{"compound": "Cs16Ag7Bi8InBr48", "space_group": "I4", "method": "HSEsol", "density [g/cm³]": 4.96, "energy above competing phases [meV/atom]": 21}
{"compound": "Ni13Pd2Al4Si", "space_group": "P4/m", "method": "r2SCAN", "energy of formation [eV/atom]": -0.43}
{"compound": "LuCuS2", "space_group": "P3m1", "method": "PBEsol", "energy of formation [eV/atom]": -1.39}
{"compound": "Y4Sc3S8", "space_group": "I4/mmm", "method": "r2SCAN", "shear modulus [GPa]": 55, "Young's modulus [GPa]": 137}
{"compound": "MgBeS2", "space_group": "I-42d", "method": "r2SCAN", "electrons' distance to the next band at their edge [eV]": 1.13, "holes' least distance to the next band, among the states near their edge [eV]": 0.01, "hole mass in the lightest direction [mₑ]": 1.00, "hole mass in the heaviest direction [mₑ]": 1.14, "distance from the holes' edge to the other spin's [eV]": 0.00, "holes' distance to the next band at their edge [eV]": 0.07}
{"compound": "Y2Th4SnSe12", "space_group": "C2/m", "method": "r2SCAN", "volume [Å³/atom]": 33.2}
{"compound": "Na3HI2", "space_group": "Pnma", "method": "r2SCAN+rVV10", "density [g/cm³]": 3.35, "energy above competing phases [meV/atom]": 40, "cohesive energy [eV/atom]": 2.48}
{"compound": "TaSbO4F2", "space_group": "P-1", "method": "r2SCAN", "bulk modulus [GPa]": 42}